DFT results

| Formula | Symmetry | System | Method | Result |
|---|---|---|---|---|
| InPb2I5 | Fmmm | neutral iodine antisite on the lead site (site 2 of 2), supercell size: 32 atoms | hybrid DFT (HSE06) | theoretical energy gap between occupied and unoccupied states 0.000 eV |
| InGaS3 | P61 | substitutional molybdenum on the gallium site, 1/6 substitution | hybrid DFT (HSE06) | theoretical energy gap between occupied and unoccupied states 0.972 eV; net magnetic moment of the simulation cell (spin only) 1 μB; largest atomic spin magnetic moment 0.818 μB |
| CuGaSi2O6 | R3 | neutral gallium antisite on the copper site, supercell size: 40 atoms | DD-PBE0 | theoretical energy gap between occupied and unoccupied states 2.148 eV |
| Zr3GeO8 | I-42m | substitutional rhenium on the zirconium site (4-fold site), 1/12 substitution | r2SCAN50 | theoretical energy gap between occupied and unoccupied states 5.432 eV; net magnetic moment of the simulation cell (spin only) 1 μB; largest atomic spin magnetic moment 0.603 μB |
| KB2TaO6 | Pmn21 | substitutional phosphorus on the oxygen site (site 2 of 4), 1/24 substitution | DD-r2SCANH | theoretical energy gap between occupied and unoccupied states 3.381 eV; net magnetic moment of the simulation cell (spin only) 1 μB; largest atomic spin magnetic moment 0.524 μB |
| Ti4AlN3 MAX phase | - | substitutional iron on the titanium site (6-fold site), with 4.17% iron | hybrid DFT (HSE06) | theoretical energy gap between occupied and unoccupied states 0.000 eV; net magnetic moment of the simulation cell (spin only) 4 μB; largest atomic spin magnetic moment 3.559 μB |
| ordered Ge0.5625Si0.4375 | Cm | neutral vacancy on the germanium sublattice (site 3 of 9), supercell size: 48 atoms | GFN1-xTB (tight binding) | theoretical energy gap between occupied and unoccupied states 0.000 eV |
| SnGe8Si3 | Cm | - | GFN1-xTB (tight binding) | theoretical energy gap between occupied and unoccupied states 0.085 eV |